DFT results

r2SCAN+rVV10 gives Ag3HfCl8 [C222] a field gradient Vzz (Hf) of 7.75 ×10²¹ V/m², a field gradient's asymmetry (Hf) of 0.71, a quadrupole coupling size (Hf) of 632 MHz and a highest NQR line (Hf) of 128 MHz.
r2SCAN meta-GGA gives LiSnRuO4 [Imma] a field gradient Vzz (Ru) of -13.5 ×10²¹ V/m², a field gradient's asymmetry (Ru) of 0.97, a quadrupole coupling size (Ru) of 150 MHz and a highest NQR line (Ru) of 40.0 MHz.
r2SCAN+rVV10 predicts that Sr3Rh [Cmcm] has a field gradient Vzz (Rh) of -1.85 ×10²¹ V/m² and a field gradient's asymmetry (Rh) of 0.46.
r2SCAN+U predicts that Sr6Mn3FeO14 [Amm2] has a field gradient Vzz (Fe) of 0.46 ×10²¹ V/m² and a field gradient's asymmetry (Fe) of 0.02.
r2SCAN meta-GGA gives Ag2InGa6 [C2/m] a field gradient Vzz (Ag) of -6.17 ×10²¹ V/m², a field gradient's asymmetry (Ag) of 0.40, a field gradient Vzz (In) of 13.4 ×10²¹ V/m², a field gradient's asymmetry (In) of 0.40, a quadrupole coupling size (In) of 249 MHz and a highest NQR line (In) of 41.0 MHz.
r2SCAN+rVV10 predicts that Tl3PmY2S6 [C2/m] has a field gradient Vzz (Y) of 1.45 ×10²¹ V/m² and a field gradient's asymmetry (Y) of 0.13.
r2SCAN meta-GGA predicts that CaRhIn5 [P4/mmm] has a field gradient Vzz (Ca) of 0.24 ×10²¹ V/m², a field gradient's asymmetry (Ca) of 0.00, a quadrupole coupling size (Ca) of 0.236 MHz, a highest NQR line (Ca) of 0.051 MHz, a field gradient Vzz (Rh) of -0.69 ×10²¹ V/m² and a field gradient's asymmetry (Rh) of 0.00.
r2SCAN+rVV10 predicts that K3Sc2InTe6 [C2/m] has a field gradient Vzz (Sc) of -0.01 ×10²¹ V/m², a field gradient's asymmetry (Sc) of 0.66, a quadrupole coupling size (Sc) of 0.052 MHz, a highest NQR line (Sc) of 0.011 MHz, a field gradient Vzz (In) of -0.75 ×10²¹ V/m² and a field gradient's asymmetry (In) of 0.12.